First-principles data

crystal	space group	case	functional	result
Ni2Pt7	P-31m, trigonal	(0001) surface plane, slab: large	DFT-r2SCAN	adsorption energy of H by r2SCAN -0.23 eV; adsorption energy of S by r2SCAN -0.98 eV; adsorption energy of H less that of S by r2SCAN 0.75 eV
MgNiH3	Pm-3m, cubic	(1 1 0) surface plane	DFT-r2SCAN	adsorption energy of H by r2SCAN -0.23 eV
CsNi4As2	P63/mmc, hexagonal	(0001) surface plane	DFT-r2SCAN	adsorption energy of H by r2SCAN 0.11 eV; adsorption energy of CO by r2SCAN -1.39 eV; adsorption energy of H less that of CO by r2SCAN 1.50 eV
MnInCr4Se8	F-43m, cubic	(1 0 0) surface plane	DFT-r2SCAN	adsorption energy of H by r2SCAN 0.33 eV; adsorption energy of OH by r2SCAN -0.41 eV; adsorption energy of H less that of OH by r2SCAN 0.74 eV
Ga9Ge2BiAs6	Imm2	(010) surface	DFT-r2SCAN	adsorption energy of H by r2SCAN -0.32 eV; adsorption energy of OH by r2SCAN -0.28 eV; adsorption energy of H less that of OH by r2SCAN -0.04 eV
CoNiGa2	Fm-3m	(110) surface, slab: large	DFT-r2SCAN	adsorption energy of H by r2SCAN -0.20 eV; adsorption energy of Cl by r2SCAN -0.81 eV; adsorption energy of H less that of Cl by r2SCAN 0.60 eV
RuIrSn8	C222, orthorhombic	(0 1 0) surface plane, slab: large	DFT-r2SCAN	adsorption energy of H by r2SCAN 0.11 eV; adsorption energy of CO by r2SCAN -0.42 eV; adsorption energy of H less that of CO by r2SCAN 0.53 eV
LaRhPO	P4/nmm	(102) surface	DFT-r2SCAN	adsorption energy of H by r2SCAN -0.15 eV; adsorption energy of S by r2SCAN -1.21 eV; adsorption energy of H less that of S by r2SCAN 1.06 eV